Simulation summary

V_O near the a-Al2O3/a-InGa3Zn2O8 interface, 4.0 Å into the amorphous Al2O3 from interface 2, at a site bonded to 3 Al by r²SCAN (remark: one site in one model; one charge is only metastable; the defect moves or rebonds away from this site; a lower structure may be missing; the same calculation in HSE06 missed its lab check) -> E_t − E_v (+2/+1), a-InGa3Zn2O8 4.67 eV, E_t − E_v (+2/0), a-InGa3Zn2O8 3.35 eV
missing O atom with 2 H atoms added, near the boundary of amorphous HfO2 on amorphous InGa3Zn2O8, 0.2 Å into the amorphous HfO2 from interface 1 by HSE (remark: one site in one model; one charge is only metastable; the passivant doesn't stay bonded at the defect; this method missed its lab check) -> E_t − E_v (+4/+2), a-InGa3Zn2O8 3.43 eV